DFT results

Compound & Symmetry & Case & Functional & Remark & Result \\
\hline
Ru$_{6}$MgAs$_{4}$ & P$\bar{6}$m2 & substitutional Au on the Ru site (Au$_{\mathrm{Ru}}$) (4-fold site), substitution level 1/18 & SevenNet-l3i5 (machine-learned potential) & - & substitutional energy 0.00 eV \\
(100) ZnAg$_{2}$Ca$_{3}$ surface & Cmmm & film thickness 12.8 Å & DFT (r2SCAN) & doubtful: it includes the strain energy of another functional's geometry & γ$_{surf}$ 0.66 J/m² \\
Zn$_{2}$Lu & Imma & - & hybrid DFT (HSE06) & - & density of electronic states g(E) within roughly 0.2 eV on either side of the Fermi level 0.382 states/eV per atom \\
Bi$_{2}$Se$_{3}$ & R$\bar{3}$c & substitutional Ti on the Bi site (Ti$_{\mathrm{Bi}}$), substitution level 1/12 & DFT (PBEsol) & - & net spin magnetic moment per cell 1 μB; maximum spin magnetic moment on a single atom 0.571 μB \\
Ta3MoS7Se & R3m & - & TASK & - & density of electronic states g(E) within roughly 0.4 eV on either side of the Fermi level 0.462 states/eV per atom \\
(010) Zn$_{2}$CdS$_{3}$ surface & Cc & film thickness 17.6 Å & DFT (PBEsol) & - & E$_{vac}$ − E$_{CBM}$ 4.13 eV \\
Nb$_{4}$TiTaGe$_{4}$ & P4/m & - & rVV10 & - & density of electronic states g(E) within roughly 0.4 eV on either side of the Fermi level 0.525 states/eV per atom \\
(11$\bar{2}$0) LaK$_{3}$Br$_{6}$ surface & R$\bar{3}$ & film thickness 16.5 Å & rev-vdW-DF2 & - & calculated minimum direct band gap 3.499 eV \\
HfZrCoSi2 & I-4m2 & (100) surface, 7.6 Å film & hybrid DFT (HSE06) & doubtful & work function Φ 4.07 eV \\
(001) GaNiYb surface & Pnma & film thickness 11.0 Å & DFT (PBEsol) & - & calculated energy gap 0.00 eV \\
InHg$_{2}$SrSb & C2/m & - & DFT (PBEsol) & - & density of electronic states g(E) within roughly 0.4 eV on either side of the Fermi level 0.297 states/eV per atom \\
Ti$_{4}$PbZnN$_{2}$ & P$\bar{6}$m2 & - & hybrid DFT (HSE06) & - & density of electronic states g(E) within roughly 0.4 eV on either side of the Fermi level 0.450 states/eV per atom \\
CaZn2Al2 & I4/mmm & - & HISS & - & density of electronic states g(E) within roughly 0.2 eV on either side of the Fermi level 0.291 states/eV per atom \\
B2 TlSm & - & - & PET-OMat-S (machine-learned potential) & - & ΔE$_{f}$ -0.39 eV/atom \\
Mo4SSe6Te & P3m1 & neutral Se interstitial, 48-atom cell, from the pure elements & HSE06+D3(BJ) & doubtful: it includes the strain energy of another functional's geometry & formation energy 1.60 eV \\
CdZn$_{2}$Au$_{6}$Mg$_{3}$Ba$_{3}$ & C2 & - & SevenNet-l3i5 (machine-learned potential) & - & transverse acoustic velocity v$_{T}$ in polycrystalline form 1.155 km/s; Debye temperature from elastic constants 131.6 K \\